DFT results

DFT (r2SCAN) gives RuBiAs in P21/c a number of 4d electrons per ruthenium atom in filled states of 7.5, a DOS-weighted average of E − EF over occupied Ru 4d states of -2.21 eV, a number of 6s electrons per bismuth atom in filled states of 1.8, a DOS-weighted average of E − EF over occupied Bi 6s states of -10.73 eV, a number of 6p electrons per bismuth atom in filled states of 3.0 and a DOS-weighted average of E − EF over occupied Bi 6p states of -2.70 eV. DFT (r2SCAN) predicts that tetragonal Sc2MgMnC in P4/mmm (remark: metallic, and in good metals electrons carry most of the heat) has a bulk-to-shear modulus ratio of 1.20, a longitudinal speed of sound of 7.35 km/s, a shear sound velocity of 4.62 km/s, a Debye-averaged speed of sound of 5.08 km/s, a θD of 588 K and a minimum lattice contribution to the thermal conductivity of 1.4 W m-1 K-1. DFT (r2SCAN) predicts that orthorhombic Sr4Cu3Ga in Pmm2 has an ε2 at 0.5 eV excluding the intraband (Drude) term of 60, an ε2 at 0.75 eV excluding the intraband (Drude) term of 36, an ε2 at 1 eV excluding the intraband (Drude) term of 21, an ε2 at 1.25 eV excluding the intraband (Drude) term of 19, an ε2 at 1.5 eV excluding the intraband (Drude) term of 14 and an ε2 at 2 eV excluding the intraband (Drude) term of 8.8. r2SCAN+rVV10 predicts that orthorhombic RbCuZnSe2 in Cmme has a hole effective mass along the a axis of 0.80 mₑ, a b-axis hole mass mh,b of 1.7 mₑ and a hole effective mass along the c axis of 4.8 mₑ. r2SCAN+rVV10 predicts that 3R graphite (C) (remark: metallic, and in good metals electrons carry most of the heat) has a bulk-to-shear modulus ratio of 1.35, a longitudinal speed of sound of 11.9 km/s, a shear sound velocity of 7.30 km/s, a Debye-averaged speed of sound of 8.06 km/s, a θD of 1164 K and a minimum lattice contribution to the thermal conductivity of 3.5 W m-1 K-1. Experimentally, C (cubic, Fd-3m) has a longitudinal speed of sound of 18.2 km/s and a transverse speed of sound of 12.31 km/s (298 K, quasi-isotropic). Experimentally, C (diamond) has a Debye temperature of 2230 K (calorimetric, from low-temperature T^3 law). DFT (r2SCAN) gives tetragonal Hf3RuZn2 in P4/mmm a volume per atom of 17 Å³ per atom. DFT (r2SCAN) predicts that monoclinic InAl5 in C2/m has a closest Al–Al contact distance of 2.80 angstrom and a closest In–In contact distance of 2.91 angstrom. DFT (r2SCAN) predicts that hexagonal Ba5InGa5 in P-6m2 has a C11 of 49.0 GPa, a C12 of 8.8 GPa, a C13 of 18.7 GPa, a C33 of 55.7 GPa and a C44 of 17.0 GPa. DFT (r2SCAN) predicts that Nb4Mn3Ru in Pmmm has a free-carrier plasma frequency of 4.73 eV, an RMS Fermi velocity of 5.97 ×10⁵ m/s, a λ × ρ0 of 13.4 ×10⁻¹⁶ Ω m², a lowest plasma frequency ωp of 4.09 eV, a plasma frequency along the direction where it is highest of 5.04 eV and a resistivity–mean free path product along the best axis of 11.8 ×10⁻¹⁶ Ω m². DFT (r2SCAN) gives tetragonal ZrVSn in P4/nmm an average Bader volume of Zr of 17.2 Å³, an average Bader volume of V of 14.5 Å³ and an average Bader volume of Sn of 28.2 Å³. DFT (r2SCAN) gives triclinic Fr2S2O7 in P-1 a computed band gap Eg of 5.6 eV. hybrid DFT (HSE06) gives rhombohedral Ca3PuBr8 in R-3m a computed band gap Eg of 1.6 eV. DFT (r2SCAN) gives Hf2Pd3Zn2 in C2/m an absolute value of the nuclear quadrupole coupling constant of zinc of 11.7 MHz and a highest Zn NQR frequency of 3.41 MHz. DFT (r2SCAN) predicts that hexagonal YFe3Ge2 in P63/mmc has an electric field gradient Vzz at Y of -1.47 ×10²¹ V/m², an EFG asymmetry parameter η at the Y site of 0.00, an electric field gradient Vzz at Ge of 1.56 ×10²¹ V/m², an EFG asymmetry parameter η at the Ge site of 0.00, an absolute value of the nuclear quadrupole coupling constant of germanium of 7.37 MHz and a highest Ge NQR frequency of 1.23 MHz. hybrid DFT (HSE06) gives rhombohedral Sn2O3 in R-3 a computed band gap Eg of 3.2 eV. r2SCAN+U+rVV10 predicts that monoclinic CsPbFe2Br8 in Cm has a density-of-states mass of conduction electrons of 19 mₑ, a 300 K effective density of conduction-band states NC of 2.1e+21 cm⁻³, an energy difference from the first conduction band to the next with the same spin of 0.00 eV, an effective mass (holes) of 21 mₑ, a hole DOS effective mass of 7.9 mₑ and an effective density of states in the valence band at 300 K of 5.5e+20 cm⁻³.